First-principles data

crystal	symmetry	system	functional	result
ScHf5Nb2Mn8Fe3	P-6m2	double counting: fixed, bands: r2scan, kelvin: 600	r2SCAN+DMFT at 600 K with a fixed double counting	DMFT magnetic-ion character of the band-edge states (lesser of the two edge values, 0 if there is no gap or a broad band defines it) 0.00 %
YTi3N5	P63/mmc	-	DFT (r2SCAN)	formation energy -1.57 eV per atom
Li2Zn3P2H2	I-42d, no. 122	-	DFT (r2SCAN)	volume 14.2 Å3/atom
NiRh7S12	P1, no. 1	double counting: fixed, bands: r2scan, kelvin: 600	r2SCAN+DMFT at 600 K with a fixed double counting	DMFT magnetic-ion character of the band-edge states (lesser of the two edge values, 0 if there is no gap or a broad band defines it) 0.00 %